Simulation summary

Formula & Space group & Functional & Mass density [g/cm^3] & ΔE vs. competing phases [meV per atom] & Crystal binding energy relative to isolated atoms [eV/atom] & DOS at the Fermi level [per eV per atom] \\
\hline
Fe4Zn & I4/m & DFT (r2SCAN) & 7.90 & 31 & 4.00 & 0.57 \\